r²SCAN run on AlAsO4 [Cmmm, orthorhombic], neutral missing oxygen atom finished: change of the net moment by a vacancy = 0.00 μB
r²SCAN run on Rb2CdHfO4 [P2/m, monoclinic], neutral missing cadmium atom finished: change of the net moment by a vacancy = 0.00 μB